First-principles data

1. orthorhombic BaTiO$_{3}$, +1% biaxial strain in the (010) plane: PBEsol lowest optical phonon at the zone centre (negative if imaginary) -150.7 cm⁻¹, mean electronic relative permittivity 5.936, long-wavelength refractive index (mean over directions) 2.436 [measured: unstrained BaTiO3 (P4mm): electronic permittivity 5.76 (square of refractive index); unstrained BaTiO3 (orthorhombic, Amm2): refractive index 2.395 (at 589 nm, least principal value)]
2. hcp Mg, -2.4% biaxial strain in the (11-20) plane, other dimensions held: EAM (force field) lowest optical phonon at the zone centre (negative if imaginary) 111.7 cm⁻¹
3. tetragonal barium calcium magnesium oxide BaCaMg$_{2}$O$_{4}$ (No. 123): MACE-MPA-0 (machine-learned potential) lowest optical phonon at the zone centre (negative if imaginary) -170.9 cm⁻¹
4. cubic tungsten sulfide WS$_{3}$ (No. 221), +2.4% biaxial strain in the (111) plane: PBEsol (remark: doubtful) lowest optical phonon at the zone centre (negative if imaginary) 36.00 cm⁻¹